Simulation summary

According to transition-state theory on HSE06-D3(BJ)//r²SCAN+rVV10, the reaction FC6H4NH2 → C6H5FN* + H* (by N-H scission) on amorphous Al₂O₃ with 7.2 OH per 100 Å² of surface (1.11 nm² supercell, gas pressure 10 Pa) (remark: r2SCAN+rVV10 missed its lab check on sticking probabilities; one patch of a glass that a learned potential made; the product can fall back, so it assumes a further step that takes 1 s; the slab has a lower form; with estimated vibrations) has a log10 of the net rate per site in s⁻¹, ignoring competing reactions (150 °C) of -11.4, a log10 of the net rate per site in s⁻¹, ignoring competing reactions (250 °C) of -10.4, a log10 of the net rate per site in s⁻¹, ignoring competing reactions (350 °C) of -11.1 and a log10 of the net rate per site in s⁻¹, ignoring competing reactions (450 °C) of -11.6.

According to transition-state theory on rev-vdW-DF2//r²SCAN+rVV10, the reaction [C2H3O2]* + Ta(NMe2)5 → NMe2* + [C2H3O2]Ta(NMe2)4* (Ta(NMe2)5 = pentakis(dimethylamido)tantalum) at a full inhibitor layer of acetic acid (bound by AcOH → C2H3O2* + ½ H2; 7.6 per nm²) on bare Ru(0001) surface (1.57 nm² supercell, gas pressure 10 Pa) (remark: not checked against measurements; a surface atom is drawn up, over an unknown barrier; from a constrained structure, not a true saddle; the final products' energy is unknown; with estimated vibrations) has a log10 of the net rate per site in s⁻¹, ignoring competing reactions (150 °C) of -86.8, a log10 of the net rate per site in s⁻¹, ignoring competing reactions (250 °C) of -71.5 and a log10 of the net rate per site in s⁻¹, ignoring competing reactions (350 °C) of -61.0.

According to transition-state theory on optB88-vdW//r²SCAN+rVV10, the reaction O-[C3H9Si]* + MoO2Br2 → O-MoOBr2(O[C3H9Si])* at a full inhibitor layer of (dimethylamino)trimethylsilane (bound by SiMe3(NMe2) + H* → SiC3H9* + C2H7N; 2.8 per nm²) on amorphous SiO₂ with 4.1 OH per 100 Å² of surface (1.45 nm² supercell, gas pressure 10 Pa) (remark: not checked against measurements; one patch of a glass that a learned potential made; the product can fall back, so it assumes a further step that takes 1 s; the slab has a lower form; with estimated vibrations) has a log10 of the net rate per site in s⁻¹, ignoring competing reactions (250 °C) of -12.1, a log10 of the net rate per site in s⁻¹, ignoring competing reactions (400 °C) of -12.0 and a log10 of the net rate per site in s⁻¹, ignoring competing reactions (550 °C) of -12.5.

According to transition-state theory on rev-vdW-DF2//r²SCAN+rVV10, the reaction O-H* + Ru(tmm)(CO)3 → O-Ru(CO)3(tmm·H)* (Ru(tmm)(CO)3 = tricarbonyl(trimethylenemethane)ruthenium) at a full inhibitor layer of (dimethylamino)trimethylsilane (bound by SiMe3(NMe2) + H* → SiC3H9* + C2H7N; 2.0 per nm²) on β-Si3N4(0001) with 6.0 OH and 6.0 NH per nm² (1.50 nm² cell, gas at 10 Pa) (remark: not checked against measurements; no saddle was found; the product can fall back, so it assumes a further step that takes 1 s; the products lie above the transition state; the slab has a lower form; with estimated vibrations) has a log10 of the net rate per site in s⁻¹, ignoring competing reactions (150 °C) of -38.7, a log10 of the net rate per site in s⁻¹, ignoring competing reactions (250 °C) of -34.1 and a log10 of the net rate per site in s⁻¹, ignoring competing reactions (350 °C) of -30.9.

According to transition-state theory on optB88-vdW//r²SCAN+rVV10, the reaction O-H* + HfCp2Me2 → O-Hf(C5H5)2Me* + CH4 (HfCp2Me2 = bis(cyclopentadienyl)dimethylhafnium) at a full inhibitor layer of acetic acid (bound by AcOH + OH* → C2H3O2* + H2O; 6.7 per nm²), less one molecule per cell, on amorphous HfO2 with 6.7 OH per nm² (1.19 nm² cell, gas at 10 Pa) (remark: not checked against measurements; a surface atom is drawn up, over an unknown barrier; an unconfirmed saddle; one patch of a glass that a learned potential made; with estimated vibrations) has a log10 of the net rate per site in s⁻¹, ignoring competing reactions (150 °C) of -7.8, a log10 of the net rate per site in s⁻¹, ignoring competing reactions (250 °C) of -6.8 and a log10 of the net rate per site in s⁻¹, ignoring competing reactions (350 °C) of -6.0.

At the transition-state theory on rev-vdW-DF2//r²SCAN+rVV10 level, the reaction Mo(C6H6)2 → C12H11Mo* + H* (by C-H scission) on bare W(110) surface (1.13 nm² supercell, gas pressure 10 Pa) (remark: this method missed its lab check on sticking probabilities; a structure isn't fully relaxed; assumes that the H is carried off; crowded by its periodic images; the adsorbed molecule has a nearly broken bond) shows a log10 of the net rate per site in s⁻¹, ignoring competing reactions (150 °C) of -0.2, a log10 of the net rate per site in s⁻¹, ignoring competing reactions (250 °C) of 2.7, a log10 of the net rate per site in s⁻¹, ignoring competing reactions (350 °C) of 4.0 and a log10 of the net rate per site in s⁻¹, ignoring competing reactions (450 °C) of 4.1.